MgSb2O6 (space group P42/mnm) | DD-RSH-CAM with spin-orbit coupling | computed excess of the least direct gap over the band gap by DD-RSH-CAM: 0.00 eV
AgZn2GaS4 (space group I-42m, tetragonal) | DD-RSH-CAM with spin-orbit coupling | computed excess of the least direct gap over the band gap by DD-RSH-CAM: 0.00 eV
RbLiHgS2 (space group I-4m2) | DD-RSH-CAM with spin-orbit coupling | computed excess of the least direct gap over the band gap by DD-RSH-CAM: 0.00 eV
AgBSe2 (space group I-42d, tetragonal) | DD-RSH-CAM with spin-orbit coupling | computed excess of the least direct gap over the band gap by DD-RSH-CAM: 0.01 eV
SrZn2P2 (space group P-3m1) | DD-RSH-CAM with spin-orbit coupling | computed excess of the least direct gap over the band gap by DD-RSH-CAM: 0.32 eV
Tl3BS3 (space group P2_1/m, monoclinic) | DD-RSH-CAM with spin-orbit coupling | computed excess of the least direct gap over the band gap by DD-RSH-CAM: 0.25 eV
In3GaO6 (space group R-3, rhombohedral) | DD-RSH-CAM with spin-orbit coupling | computed excess of the least direct gap over the band gap by DD-RSH-CAM: 0.09 eV